Formula, Symmetry, System, Method, Remark, Result
the gas-phase dissociative ionization e⁻ + InH2(OSiMe3) → InH2⁺ + OSiMe3 + 2 e⁻, -, -, B2GP-PLYP-D3(BJ)//ωB97X-D3(BJ), not checked against measurements, thermochemical threshold energy at 0 K 10.89 eV
4-atom copper cluster on the α-cristobalite SiO2(101) surface functionalized with 4.9 Si-CH3 groups/nm², -, "lowest form found, unreacted with the surface", r²SCAN+rVV10, this method missed its lab check, binding energy per atom against isolated adatoms (positive if bound) 1.56 eV; energy to detach one atom as an isolated adatom 2.45 eV; energy per atom relative to the bulk metal 2.10 eV; binding energy per atom against free atoms (positive if bound) 2.04 eV; energy to split into adsorbed clusters of 2 and 2 atoms 1.62 eV
LuPd3, Pm-3m, r2SCAN structure, PBEsol + Boltzmann transport with a constant mean free path, the same calculation in r2SCAN missed its lab check, apparent carrier density from the size of the mean Hall coefficient at 295 K 2.11 ×10²² cm⁻³; Hall mobility at 295 K per nm of mean free path 2.40 cm²/(V s)
the gas-phase reaction Zr(NMe2)3(hfac) → Zr(NMe2)3 + hfac, -, hfac: hexafluoroacetylacetonato, ωB97M-V//PBE0-D3(BJ), not checked against measurements, bond dissociation enthalpy at 298 K 535.6 kJ/mol; Gibbs energy of reaction at 298 K and 1 bar 472 kJ/mol; Gibbs energy of reaction at 500 K and 1 bar 426 kJ/mol; Gibbs energy of reaction at 700 K and 1 bar 381 kJ/mol
a-Al2O3 with a surface OH coverage of 7.2 per nm², -, "reaction O-H* + Mo(PhEt)2 → O-Mo(PhEt)(PhEt·H)* (Mo(PhEt)2 = bis(ethylbenzene)molybdenum) at a full inhibitor layer of acetic acid (bound by AcOH + OH* → C2H3O2* + H2O; 5.4 per nm²), 1.11 nm² cell", HSE06-D3(BJ)//r²SCAN+rVV10, not checked against measurements; a spectator ligand has slipped on or left its metal; one patch of a glass that a learned potential made; the reference layer relaxed to a lower form; the slab has a lower form, reaction energy (from the separated reactants to the adsorbed products) 2.69 eV
the gas-phase dissociative electron attachment e⁻ + IrO2(OH)2 → IrO(OH)2⁻ + O, -, -, r²SCAN-D4//ωB97X-D3(BJ), not checked against measurements; a ground state's spin is unsure, thermochemical threshold energy at 0 K 2.17 eV
"(100) crystal plane of beta-phase ZrF4, as a surface", -, "reaction Zr(OCH3)2* + F* + CH3OH(g) → Zr(OCH3)3* + HF(g) at a top Zr atom (originally bonded to 6 F), 1.54 nm² cell", ωB97M-V//r²SCAN+rVV10, not checked against measurements; a state may be metastable, reaction energy of the ligand's uptake 0.44 eV
amorphous-phase InGaZnO4, -, "Ga atom (bonded to 4 O; 3.64 Å from the defect) at interstitial H (charge -1; as a hydroxyl; nearest metals Zn at 2.2 Å, Ga at 2.2 Å, Ga at 2.6 Å, Zn at 2.8 Å and In at 3.1 Å)", r²SCAN, "not checked against measurements; a learned potential made the glass; metals trap two of the electrons, and in HSE06 such forms are almost never as stable as charge +1; includes a lasting rearrangement of the glass; without the cell's charged background, about 0.2 eV higher per unit of positive charge; with the core hole its sign may differ", initial-state Ga 1s binding-energy shift (relative to its element's mean in the defect-free film) -0.26 eV; initial-state Ga 1s binding-energy shift (relative to the same atom without the defect) 0.00 eV
a-InGaZnO (In:Ga:Zn = 1:3:6), -, "Ga atom (neighbours O at 1.91, 1.92 and 1.93 Å; H at 1.73 Å; nearest metal Zn at 2.61 Å; 1.73 Å from the defect) with the most spin in its sphere at an O vacancy holding one H (charge 0; as H on metal; the missing O was bonded to 2 Ga and 1 Zn; nearest metals Ga at 1.8 Å, Zn at 2.0 Å, Ga at 2.4 Å, Zn at 2.5 Å and Zn at 3.1 Å)", LAK on r²SCAN geometries, not checked against measurements; a learned potential made the glass; it may ionize in a larger cell; the isotropic part lacks core polarization; this form is never the stable one in HSE06, isotropic ⁶⁹Ga hyperfine coupling 1073 MHz; principal ⁶⁹Ga hyperfine value (smallest in size) 1010 MHz; principal ⁶⁹Ga hyperfine value (middle in size) 1015 MHz; principal ⁶⁹Ga hyperfine value (largest in size) 1195 MHz
the reaction 1/2 [CoCl2]2(g) → Co(s) + Cl2(g), -, -, ωB97M-V with measured sublimation enthalpies, this method missed its lab check, reaction enthalpy at 298 K 1.66 eV
Ru(C2H5)(CO)2* → Ru(C2H5)(CO)* + CO* on Ru(10-15), -, -, RPBE//rev-vdW-DF2, the top lies below the separated reactants or products, activation barrier from the adsorbed reactant -0.08 eV
conversion of AlCl* + H* to Al* + HCl* over Al3Ta(110) with Al termination, -, -, harmonic transition-state theory on optB88-vdW//rev-vdW-DF2, "the same calculation in rev-vdW-DF2 missed its lab check on barriers; probably too high; only an estimate, as no saddle converged", "log10 of the forward rate constant in s⁻¹ (200 °C, per site at unit coverages) 1.8; log10 of the forward rate constant in s⁻¹ (300 °C, per site at unit coverages) 4.1; log10 of the forward rate constant in s⁻¹ (400 °C, per site at unit coverages) 5.8; log10 of the backward rate constant in s⁻¹ (300 °C, per site at unit coverages) 12.3"
bixbyite In2O3, -, "Zn dopant on an In site, charge +1, spin 1, on the In site with 6 O at a mean 2.19 Å, about C2 symmetry, nucleus: In with 6 O at 2.15 to 2.26 Å, 2.26 Å from the atom with the most spin, mean of 2 alike", PBEsol on HSE06 geometries, "a lower, rearranged state exists; the isotropic part lacks core polarization", isotropic ¹¹⁵In hyperfine coupling a -36.5 MHz; axial ¹¹⁵In hyperfine coupling b (A∥ = a + 2b) -0.86 MHz
surface reaction MoO((CH3)3CN)(ads) → Mo((CH3)3CN)(ads) + O(ads) on Mo(111), -, -, r²SCAN+rVV10//rev-vdW-DF2, the same calculation in rev-vdW-DF2 missed its lab check, activation barrier from the adsorbed reactant 1.33 eV
orthorhombic La2Zn3Ge6, "Cmcm, #63", "r2SCAN structure, axes c < a < b", r²SCAN+SOC, -, mean Fermi velocity 5.02 ×10⁵ m/s
4H-SiC, -, "Ag dopant on a Si site, on the hexagonal site of Si, net spin 1 μB at charge -2 and 0 μB at charge -3, in a metastable form at charge -3", HISS, -, mass-weighted displacement ΔQ between the charge states (-2/-3) 0.64 amu^½ Å; largest displacement of an atom between the charge states (-2/-3) 0.05 Å